Simulation summary

We ran PBEsol on HSE06 geometries on the Ba<sub>Hf</sub>–Ta<sub>Hf</sub> center in monoclinic HfO<sub>2</sub> (charge -2, spin 1/2, about C1 symmetry, nucleus: Ta with 7 O at 1.94 to 2.35 Å, part of the defect and with the most spin) (remark: transition-metal guests' couplings missed their lab check; the orbital term is left out, and may be large; the isotropic part lacks core polarization) and found that its A<sub>dip</sub>(¹⁸¹Ta) (A∥ = A<sub>iso</sub> + 2A_dip) is -60.9 MHz.
When the Hf<sub>Al</sub>–Sc<sub>Al</sub> center in wurtzite AlN (P6<sub>3</sub>mc) (charge -1, spin 1, about Cs symmetry, nucleus: Al with 4 N at 1.84 to 1.89 Å, 3.24 Å from the atom with the most spin, mean of 2 alike) is calculated with DD-PBE0 on HSE06 geometries, the ²⁷Al C<sub>Q</sub> is 2.71 MHz and the N↑ − N↓ in the atom's Voronoi cell is 0.011 electrons.